Crystal  Space group  System  Theory  Remark  Formation enthalpy [eV per atom]
tetragonal TaRhAu2  P4/mmm  -  PBEsol  -  0.0
rhombohedral ordered HgS0.2Se0.2Te0.6  R3m  -  LDA  doubtful: it includes the strain energy of another functional's geometry  -0.1
tetragonal Lu2PdAg  P4/mmm  -  r2SCAN  -  -0.6
BaCdTe2  I-4m2  -  SCAN+rVV10  -  -1.2
orthorhombic Y3HfN4  Cmmm  -  HSE06  doubtful: it includes the strain energy of another functional's geometry  -1.8
triclinic ordered Sn0.5Si0.25Ge0.25Se2  P-1  -  BEEF-vdW  -  -0.2
Ba4Sr2ZrO8  I4/mmm  -  PBEsol  -  -2.9
rhombohedral InAlS3  R3c  -  PET-OMat-S (machine-learned potential)  -  -0.7
monoclinic Rb2KInI3Br  Pm  -  r2SCAN  -  -1.6
hexagonal ZrNb2AlC2  P63/mmc  -  HSE06  doubtful: it includes the strain energy of another functional's geometry  -0.8
cubic Ba3InO  Pm-3m  -  rSCAN  doubtful: it includes the strain energy of another functional's geometry  -1.4
MgZnZrTiN4  P2/m  -  HSE06  -  -1.2
Nb3WMo4  P4/mmm  -  HSE06  -  -0.1
trigonal Pt2AgS3  P-3m1  -  r2SCAN+SOC  -  -0.4
Pd3Sn4  C2/m  -  LDA  doubtful: it includes the strain energy of another functional's geometry  -0.5
Sr2Ag4Ga2SnSi  C2  -  HSE06  -  -0.3
rhombohedral CaMgSe2  R3m  -  PET-MAD-S 1.6 (machine-learned potential)  -  -1.8
monoclinic Cs2TlInTe2  Pm  1/1 SL  MS2  -  -0.6
InAl3P2Sb2  Cm  -  LDA  doubtful: it includes the strain energy of another functional's geometry  -0.3
PbCd4TeSe4  Cm  -  r2SCAN  -  -0.6
CdZnTe2  P-4m2  -  r2SCAN  -  -0.6
tetragonal BaCrNiAs2  I-4m2  -  r2SCAN  doubtful  -0.8
cubic HfIrGa  F-43m  -  PBEsol  -  -0.6
cubic NbRuAs  F-43m  -  PET-OMAD-S (machine-learned potential)  -  -0.5
Ag2CoSnS4  I-42m  -  PBEsol  not the ground state  -0.2
rhombohedral Li2NbPO6  R-3  -  SevenNet-0 (machine-learned potential)  -  -2.2
hexagonal LuInS2  P63/mmc  -  PBEsol  -  -1.4
tetragonal EuCoGe3  I4mm  -  N12  -  -0.6
MgZr2Ge  P4/mmm  -  r2SCAN  -  -0.3
trigonal Sn3S2Se4  P-3m1  -  r2SCAN  doubtful: it includes the strain energy of another functional's geometry  -0.4
trigonal LaZrCo2Si2  P-3m1  -  RPA@r2SCAN  -  -0.6
orthorhombic ordered Ba0.5Sr0.25Ca0.25Te  Cmmm  -  PBEsol+D3(BJ)  -  -1.8